{"formula": "3C-SiC", "sg": "F-43m", "case": "Mo on C's site, charge +2, Mo relaxed off the site, no free-carrier scattering, 1e20 defects/cm³", "xc": "HSE06 (partly with r²SCAN force constants) + T-matrix and Boltzmann transport", "remark": "the same calculation in r2SCAN missed its lab check on dopants that give free carriers; the defect's scattering is probably a little low; may not be converged in the phonon mesh; from a small supercell, whose images affect the defect strongly", "reduction of the lattice thermal conductivity at 300 K [%]": 71, "added thermal resistivity at 300 K [m K/kW]": 4.5}